DFT results

Al self-diffusion along the Σ11 (332)[1-10] symmetric tilt grain boundary in fcc Al by PBEsol (remark: the same calculation in r2SCAN missed its lab check; may depend on the cell's width) → self-interstitial migration barrier along [11-3] (Al) 0.77 eV
Al self-diffusion along the coherent interface of Al(111) with Ti-terminated TiN(111), 1:1 heterointerface supercell, azimuthal angle 0°, misfit strain of -5.6% and -5.6% accommodated in TiN by PBEsol (remark: the same calculation in r2SCAN missed its lab check; an idealized interface; may depend on the cell's width; the saddle lies below the minimum in this method, so it's no true barrier) → self-interstitial migration barrier along [-101] (Al) -0.15 eV, self-interstitial migration barrier along [1-21] (Al) -0.15 eV